| formula | symmetry | case | functional | remark | result |
|---|---|---|---|---|---|
| MnRuO3 | R3c | +2% biaxial strain in the (0001) plane | RPBE | doubtful | electronic density of states near the Fermi level (within about 0.2 eV) 0.416 states/eV per atom; spin polarization P close to the Fermi level 98.63 %; largest atomic spin magnetic moment 3.614 μ_B |
| tetragonal RuCoNi | I4mm | - | LDA | - | electronic density of states near the Fermi level (within about 0.2 eV) 1.608 states/eV per atom; average electron speed at the Fermi level 2.678 10⁵ m/s; largest atomic spin magnetic moment 0.002 μ_B |
| rhombohedral NiAl | R-3m | +1.6% biaxial strain parallel to (0001), zero out-of-plane strain | LDA | - | electronic density of states near the Fermi level (within about 0.2 eV) 0.378 states/eV per atom; average electron speed at the Fermi level 6.602 10⁵ m/s; energy difference ΔE with respect to the unstrained lattice 6.862 meV per atom; half-trace of the in-plane stress tensor (compression negative) 5.665 GPa |
| rhombohedral Cu2PF | R-3m | - | PBE | - | electronic density of states near the Fermi level (within about 0.2 eV) 0.325 states/eV per atom; average electron speed at the Fermi level 5.754 10⁵ m/s |
| tetragonal TiNbN2 | P4/mmm | +1% uniaxial deformation along [001] | LDA | - | electronic density of states near the Fermi level (within about 0.2 eV) 0.429 states/eV per atom; average electron speed at the Fermi level 8.432 10⁵ m/s; energy difference ΔE with respect to the unstrained lattice 1.985 meV per atom; σ_uniaxial (tensile > 0) 6.905 GPa |
| beta-WB | - | - | PW91 | - | electronic density of states near the Fermi level (within about 0.2 eV) 0.402 states/eV per atom; average electron speed at the Fermi level 6.637 10⁵ m/s |
| fluorite-type PtIn2 | - | - | rSCAN | - | electronic density of states near the Fermi level (within about 0.2 eV) 0.362 states/eV per atom; average electron speed at the Fermi level 12.00 10⁵ m/s |
| Ti3Hf2C2N3 | Imm2 | - | PBEsol | - | electronic density of states near the Fermi level (within about 0.2 eV) 0.344 states/eV per atom |